Calculated properties

Crystal; Space group; Case; Method; Net spin moment of the cell [μB]; Largest spin moment on one atom [μB]
In2CrMnO6; P1, No. 1; O-site P (P_O) (site 4 of 6), 1 out of 18; PBEsol; 20; 3.416